r2SCAN+rVV10 run on regular Si-O bond near the interface of monoclinic HfO2(001) on amorphous SiO2, 0.6 Å into the amorphous SiO2 from interface 1, total charge 0, reaction: Si-O + NH3 → Si-NH2 + H-O (remark: one path at one site in one model; the bonds that change differ from those named; not checked against measurements) finished: initial-state energy relative to the isolated neutral site and gas-phase NH3 = -0.46 eV, energy of the reaction-path end point relative to the neutral site and NH3 at infinite separation = -0.13 eV